1. crystal of MoS2 grown at anion share 0.1 and a temperature of 475 °C, with niobium doping of 10^19 per cm³: HSE06 defect energies with mass action decimal logarithm of the hole number density per cubic centimetre 17.91, thermodynamic supersaturation -0.0599 eV
2. CaPd3 [P-4m2]: DFT (r2SCAN) total magnetic moment per atom 0.00 μB/atom
3. Heusler Pd2ZrAl [Fm-3m]: DFT (r2SCAN) volume per atom 16.6 A^3/atom
4. H3C–Si(O)(O)–CH2–Si–H surface dimer at a strain of +0.5%: DFT (PBE) strain plus steric repulsion energy 0.77 eV per dimer, ionisation energy I 3.75 eV
5. TlSn2I5 [I4/mcm], In_Sn: the study of a defect (r²SCAN+rVV10, against HSE06's band edges) ΔE_f of the defect at midgap under optimal growth conditions for its formation 0.40 eV, peak emission energy E_em 0.52 eV
6. NaHf4P5 (0001) [P63/mmc]: DFT (r2SCAN) surface energy γ 0.68 J m-2
7. NaSrBi2O6 [Pmc21]: DFT (PBEsol) E_form -1.55 eV/atom
8. NaZn3AlS5 [Cmc21]: hybrid DFT (HSE06) calculated bandgap 3.18 eV
9. Heusler Ru2TiSn (110): r²SCAN+rVV10 work function Φ 4.45 eV
10. H2O on the +2%-strained LiCl(001) surface: PBE-D3 adsorbate–site distance 1.98 Å, shift of the vacuum level 0.042 eV
11. CrIBr2 [C2/m]: r²SCAN+rVV10 volume per atom 29.1 A^3/atom
12. LaCuBi2 [I4/mmm]: DFT (r2SCAN) volume per atom 26.9 A^3/atom